the gas-phase reaction AlH(CH3)Cl → AlCl + CH4 was studied in PBE0-D3(BJ) (remark: not checked against measurements), where its ΔH_rxn at 298 K equals 63.0 kJ mol⁻¹ and its entropy of reaction at 298 K and 1 bar equals 102 J/(mol K). Within r2SCAN-D4//ωB97X-D3(BJ), the ligand redistribution WF6(g) + SiH(CH3)3(g) → WHF5(g) + SiF(CH3)3(g) (remark: not checked against measurements) is found to have a heat of reaction ΔH at 298 K of 29.7 kJ mol⁻¹.